First-principles data

Within HSE06 hybrid DFT, 3R-copper indium oxide is found to have a theoretical maximum gap around the Fermi energy of 1.716 eV and a theoretical HOMO-LUMO energy gap ΔEHL of 1.716 eV. A neutral Ca-site vacancy (8-fold site) in rhombohedral Ag3Ca4Ge [R-3m] (32-atom cell, from the pure elements) was studied in HSE06 hybrid DFT (remark: doubtful: it includes the strain energy of another functional's geometry), where its defect formation enthalpy ΔHf equals 1.28 eV. Within PBEsol+SOC, a neutral Ga-site vacancy (site 3 of 3) in orthorhombic ordered Ga0.75Al0.25P0.75As0.25 [Pmm2] (32-atom cell) (remark: doubtful) is found to have a cell spin magnetic moment of 1.074 Bohr magnetons. Within PET-OMAD-S (machine-learned potential), orthorhombic Hf2NbPd15Si3 [Cmmm] is found to have an atomic volume of 15.2 Å³ per atom. Within r2SCAN+SOC, a Pb dopant on a Sn site in trigonal CoSn2Ta6 [P31m] (1 in 6) is found to have an electronic density of states near the Fermi level (within about 0.4 eV) of 0.581 states/eV per atom. Within optB86b-vdW, triclinic Ga2Mg5Rh4 [P-1] is found to have an electronic density of states near the Fermi level (within about 0.4 eV) of 0.273 states/eV per atom. The (0 1 0) facet of monoclinic Cs2F4H2Si [C2/m] (8.8 Å film) was studied in N12-SX, where its theoretical Eg^dir equals 5.085 eV. Within DFT (PBEsol), an As dopant on an In site in rhombohedral silver indium selenide (AgInSe2) [R-3m] (1 in 7) is found to have an electronic density of states near the Fermi level (within about 0.4 eV) of 0.283 states/eV per atom. Sn substituting for Al in AgAlSiO4 [I-4] (1 in 5) was studied in DFT-LDA (remark: doubtful), where its cell spin magnetic moment equals 0.462 Bohr magnetons and its largest local magnetic moment (spin contribution) equals 0.131 Bohr magnetons. Within r2SCAN meta-GGA, the (11-20) facet of hexagonal As2AuBa2Cu [P-6m2] (8.8 Å film) is found to have a surface energy σ of 0.68 J/m2. orthorhombic AsBePSn [I212121] was studied in r2SCAN meta-GGA, where its a-axis length equals 5.512 Å, its b lattice parameter equals 5.517 Å and its lattice constant c equals 11.07 Å. Within r2SCAN meta-GGA, the (0 1 0) facet of monoclinic ordered Ga0.25Al0.75P0.5Sb0.5 [Cm] (6.2 Å film) is found to have an EA of 4.91 eV. Within GAM, Mg substituting for Bi in PtAgBi2 [P-3m1] (1 in 18) is found to have an electronic density of states near the Fermi level (within about 0.4 eV) of 0.357 states/eV per atom. Within rev-vdW-DF2, substitutional Mg in cubic silicon (Si) [Ia-3] (1 in 64) (remark: doubtful: it includes the strain energy of another functional's geometry) is found to have an energy of substitution of 1.15 eV. An Y dopant on a Cd site in tetragonal cadmium indate (CdIn2O4) [I41/amd] (1 in 4) was studied in r2SCAN meta-GGA, where its energy of substitution equals -4.80 eV. Within r2SCAN+rVV10, the (110) surface of La5NS4 [I4/mmm] (8.6 Å film) is found to have a work function of 2.05 eV.